First-principles data

Mg-site Pd in B1 MgO (charge +2, atom: Mg with 6 O at 2.06 to 2.14 Å, 3.0 Å from the defect) was studied in PBEsol ΔSCF on r2SCAN geometries (remark: such values missed their lab check, which had only other elements; the frozen core may make Mg's shifts 10 to 20% too large), where its ΔEB(Mg 2p) relative to the perfect crystal equals 0.75 eV.

gaseous V(NMe2)2 (name: bis(dimethylamido)vanadium) was studied in G0W0@ωB97X-D3(BJ)//ωB97X-D3(BJ) (remark: not checked against measurements), where its IE of occupied level 7, numbered from the top with degenerate levels merged equals 8.3 eV, its IE of occupied level 8, numbered from the top with degenerate levels merged equals 10.6 eV, its IE of occupied level 9, numbered from the top with degenerate levels merged equals 11.0 eV, its IE of occupied level 10, numbered from the top with degenerate levels merged equals 11.1 eV, its IE of occupied level 11, numbered from the top with degenerate levels merged equals 13.0 eV and its IE of occupied level 12, numbered from the top with degenerate levels merged equals 13.7 eV.